First-principles data

When a surface Al atom (bonded to 3 O, and to F of the adsorbate; 0.3 Å above the adsorbate-free surface's top heavy atom) beside intact adsorbed XeF2 on clean α-Al$_2$O$_3$(0001) surface (coverage 0.73 × 10¹⁴ cm⁻²) is calculated with r2SCAN ΔSCF on r2SCAN+rVV10 geometries (remark: its lab check passed, but had no case like this; at best metastable, as a reacted form is lower), the Al 2p3/2 chemical shift referenced to the substrate's own Al 2p3/2 line is -0.16 eV, the Al 2p3/2 core-level shift excluding final-state screening, relative to the same line of the substrate is -0.59 eV and the final-state term of ΔE$_B$(Al 2p3/2) relative to the substrate peak is 0.43 eV.
We ran RPBE ΔSCF on r2SCAN+rVV10 geometries on a surface Al atom (bonded to 6 Ni and 2 Al, and to N of the adsorbate; 0.2 Å above the adsorbate-free surface's top heavy atom) beside intact adsorbed N2H4 on bare NiAl(110) (coverage 1.08 per nm²) (remark: its lab check passed, but had no case like this) and found that its Al 2p3/2 chemical shift referenced to the substrate's own Al 2p3/2 line is 0.25 eV.
We ran PBEsol ΔSCF on r2SCAN+rVV10 geometries on an Al atom (bonded to H and N, and to 2 Ru of the surface) of intact adsorbed AlH3(NMe3) on clean RuAl(110) (coverage 1.00 × 10¹⁴ cm⁻²) (remark: its lab check passed, but had no case like this; partly dissociated, with a bond stretched by over 18%) and found that its Al 2p3/2 chemical shift referenced to the substrate's own Al 2p3/2 line is 1.04 eV.